Calculated properties

Task: estimate the BEEF-vdW, on RPBE's structures result for the (0001) surface of RuIr2 (P-3m1) (slab: large).
Answer: SH adsorption energy (BEEF-vdW) -1.15 eV